Computed values

ordered Ge₀.₂₅Si₀.₇₅ [Pmmn] was studied in PET-OMAD-S (machine-learned potential), where its average volume per atom equals 20.6 A^3/atom.

HfU3N4 [Pm-3m] was studied in r2SCAN (remark: doubtful), where its average volume per atom equals 13.7 A^3/atom.

Within MACE-MPA-0 (machine-learned potential), Pt2CuIn4 [R-3m] is found to have an average volume per atom of 21.6 A^3/atom.

La₂Ni₄AgSb₃ [P-4m2] was studied in PBEsol, where its average volume per atom equals 19.2 A^3/atom.

ScAgZn₄ [P6₃mc] was studied in HSE03, where its average volume per atom equals 16.4 A^3/atom.

Within r2SCAN, TaTiCo₃Ru₃ [Pm] is found to have an average volume per atom of 12.9 A^3/atom.

Within HSE06, Ag₂GeTe₃ [Cc] is found to have an average volume per atom of 31.5 A^3/atom.

Within PET-OMat-S (machine-learned potential), PtCu2Al [C2/m] is found to have an average volume per atom of 13.4 A^3/atom.